- Fe7Co6Ni (space group P2/m): PET-OMat-S (machine-learned potential) (remark: without LO-TO splitting) maximum zone-center phonon frequency (no LO-TO splitting) 278 cm^-1
- Mn<sub>3</sub>PO<sub>7</sub> (space group R3m, No. 160): PBEsol (remark: without LO-TO splitting) maximum zone-center phonon frequency (no LO-TO splitting) 1017 cm^-1
- InGaPAs (space group P3m1, No. 156), -0.8% biaxial strain in the (0001) plane: GFN1-xTB (tight binding) (remark: without LO-TO splitting) maximum zone-center phonon frequency (no LO-TO splitting) 322 cm^-1
- Ba<sub>3</sub>CaMn<sub>4</sub>O<sub>12</sub> (space group P-3m1, No. 164): PET-OMat-S (machine-learned potential) (remark: not the ground state; without LO-TO splitting) maximum zone-center phonon frequency (no LO-TO splitting) 689 cm^-1
- Ga<sub>2</sub>TeSe (space group P6<sub>3</sub>mc, No. 186), +3% biaxial strain in the (0001) plane: r²SCAN+rVV10 (remark: without LO-TO splitting) maximum zone-center phonon frequency (no LO-TO splitting) 284 cm^-1
- Al<sub>3</sub>As<sub>2</sub>Sb (space group Imm2, No. 44), +2% biaxial strain in the (001) plane, other dimensions held: PBEsol (remark: without LO-TO splitting) maximum zone-center phonon frequency (no LO-TO splitting) 333 cm^-1
- PdPtNi<sub>2</sub> (space group Cmmm, No. 65): EAM (force field) (remark: without LO-TO splitting) maximum zone-center phonon frequency (no LO-TO splitting) 270 cm^-1
- Al3P2As (space group P3m1), -0.75% uniaxial strain along [0001]: PBEsol (remark: without LO-TO splitting) maximum zone-center phonon frequency (no LO-TO splitting) 437 cm^-1
- AlB<sub>5</sub>As<sub>6</sub> (space group P-62m, No. 189): rVV10 (remark: without LO-TO splitting) maximum zone-center phonon frequency (no LO-TO splitting) 829 cm^-1
- W2Ni (space group I4/mmm): PBEsol (remark: without LO-TO splitting) maximum zone-center phonon frequency (no LO-TO splitting) 159 cm^-1
- L12 Ag<sub>3</sub>Au: WC (remark: without LO-TO splitting) maximum zone-center phonon frequency (no LO-TO splitting) 188 cm^-1
- MgZnO<sub>2</sub> (space group P-4m2, No. 115), -1% biaxial strain in the (001) plane: PBE (remark: without LO-TO splitting) maximum zone-center phonon frequency (no LO-TO splitting) 522 cm^-1
- Y2C2N4O (space group C2/c): MACE-MPA-0 (machine-learned potential) (remark: without LO-TO splitting) maximum zone-center phonon frequency (no LO-TO splitting) 2041 cm^-1
- Ba<sub>2</sub>PbSnH<sub>8</sub> (space group P4mm, No. 99): PET-MAD-S 1.6+D3(BJ) (machine-learned potential) (remark: without LO-TO splitting) maximum zone-center phonon frequency (no LO-TO splitting) 1296 cm^-1
- WMoSTe<sub>3</sub> (space group P3m1, No. 156), -1.2% uniaxial strain along [1-100]: rVV10 (remark: without LO-TO splitting) maximum zone-center phonon frequency (no LO-TO splitting) 377 cm^-1
- GaAl<sub>6</sub>As<sub>7</sub> (space group R3m, No. 160): PET-MAD-S 1.6 (machine-learned potential) (remark: without LO-TO splitting) maximum zone-center phonon frequency (no LO-TO splitting) 387 cm^-1
- ScYN<sub>2</sub> (space group P4/mmm, No. 123): PBEsol (remark: without LO-TO splitting) maximum zone-center phonon frequency (no LO-TO splitting) 525 cm^-1
- NaMgSb (space group P4/nmm, No. 129): PET-OMat-S (machine-learned potential) (remark: without LO-TO splitting) maximum zone-center phonon frequency (no LO-TO splitting) 271 cm^-1
- InAlSb<sub>2</sub> (space group P-4m2, No. 115), +1% uniaxial strain along [100], other dimensions held: PET-MAD-S 1.6 (machine-learned potential) (remark: without LO-TO splitting) maximum zone-center phonon frequency (no LO-TO splitting) 305 cm^-1
- TaMo<sub>3</sub>CN (space group Cm, No. 8): PET-OMat-S (machine-learned potential) (remark: without LO-TO splitting) maximum zone-center phonon frequency (no LO-TO splitting) 644 cm^-1
- Ga<sub>4</sub>Al<sub>2</sub>P<sub>3</sub>As<sub>3</sub> (space group P3m1, No. 156): GFN1-xTB (tight binding) (remark: without LO-TO splitting) maximum zone-center phonon frequency (no LO-TO splitting) 407 cm^-1
- Cs<sub>4</sub>BiNbI<sub>12</sub> (space group R-3m, No. 166): PET-OMat-S (machine-learned potential) (remark: without LO-TO splitting) maximum zone-center phonon frequency (no LO-TO splitting) 186 cm^-1
- Al<sub>2</sub>PAs (space group Pm, No. 6): PBE (remark: without LO-TO splitting) maximum zone-center phonon frequency (no LO-TO splitting) 420 cm^-1
- B<sub>2</sub>NP (space group P3m1, No. 156): PBEsol (remark: without LO-TO splitting) maximum zone-center phonon frequency (no LO-TO splitting) 962 cm^-1